Computed values

O-precovered Ru(0001) (0.25 ML, hcp sites, 2×2), surface Ru atom (bonded to O and 9 Ru, and to C and Co of the adsorbate; 1.1 Å below the adsorbate-free surface's top heavy atom; one of 2 alike) beside intact adsorbed CoCp(CO)2, surface concentration Γ = 0.99 nm⁻² / r2SCAN+rVV10 / ruthenium–oxygen bond length 2.04 Å / shortest Ru–Ru bond length 2.63 Å / max. Ru-Ru bond distance 2.83 Å / bond length between surface Ru and adsorbate C 2.13 Å / bond length between surface Ru and adsorbate Co 2.61 Å
the aqueous cleavage of the Si-N bond of Si(CH2SiH3)(OH)2-NHSiH3 (a cluster model of SiCN) by HF2⁻, 3 further explicit waters, etchant at 1 mol/L, associative path / r2SCAN-D4/SMD//B3LYP-D4 (remark: this method missed its lab check; in ωB97M-V/SMD it lies below a neighboring minimum, so is no barrier from that side) / G_rel(TS2) at 25 °C (Si–N bond rupture, isolated reactants = 0) -3.3 kJ/mol
Cl-precovered (8.1 atoms/nm²) Si termination of tetragonal MoSi₂(112) with one H adatom added, surface cell area 1.24 nm² / rev-vdW-DF2 (remark: the surface itself rearranges; the layer has a lower arrangement that the search missed; may include a further rebuilding of the surface) / smallest bond length between H of the adsorbate and Mo of the surface 1.76 Å / smallest bond length between H of the adsorbate and Si of the surface 1.81 Å
AlN(10-10), with one OH on each top Al and one H on each top N, after adsorbing 6.5 HF per nm², 0.93 nm² surface cell / r2SCAN+rVV10 (remark: a rebuilt layer, which a real surface needn't reach; the starting surface has a lower form) / number of cleaved back bonds in the supercell 16